crystal	space group	system	functional	remark	result	experimental value
NV₆	#162	-	HSE06	without LO-TO splitting	highest zone-center phonon frequency 691 cm-1	-
CHfMoN	#174	-	r2SCAN	-	calculated band gap 0.00 eV	-
InO₄P	#141	in the unit cell of LuPO₄	HSE06	-	calculated band gap 4.70 eV	unstrained InO4P (orthorhombic, Cmcm): band gap = 4.5 eV
Hf₃N₄Ta	#25	+0.75% [100] uniaxial strain	r2SCAN	-	density of states within about 0.2 eV of the Fermi level 0.308 states/eV per atom; energy relative to the unstrained cell 1.010 meV/atom; uniaxial stress, positive in tension 3.801 GPa	-
Sr2Mg3O5	Immm	-	PBEsol	-	density 4.255 g/cm³; mean distance to the nearest neighbour 2.135 Å; lattice constant a 3.356 Å; lattice constant b 4.107 Å; mean distance from the Mg site to its first shell of neighbours 2.036 Å	-
tetragonal Fe2B	I4/mcm	-	SOGGA	-	net magnetic moment 1.09 μB/atom	saturation moment per atom = 1.28 μB (Al2Cu type, bulk magnetic measurements)
Hf2Si	I4/mcm	+1.2% biaxial strain in the (001) plane	PBEsol	without LO-TO splitting	highest zone-center phonon frequency 357 cm-1	-
BiO₆SbSr	#149	+3% [112̄0] uniaxial strain, lateral dimensions fixed	PBEsol	-	static dielectric constant 11.4	-